Simulation summary

Ti8Ga4N (titanium gallium nitride) (space group #194), (0001) surface by r2SCAN meta-GGA -> surface energy 1.87 J/m²
ZrTi2W2AlC4 (space group P63/mmc), (10-12) surface by r2SCAN meta-GGA -> surface energy 2.29 J/m²